Computed values

formula; symmetry; case; theory; result
Pt3Cs2Te4; Fmmm; -; HSE06; computed minimum direct band gap 1.976 eV
Y2O2BrI; P4mm; shear strain of +6.75% between the [110] and [001] directions; HSE06+D3; "computed minimum direct band gap 4.843 eV; energy difference ΔE with respect to the unstrained lattice 2.589 meV per atom; shear stress σ_s 0.565 GPa"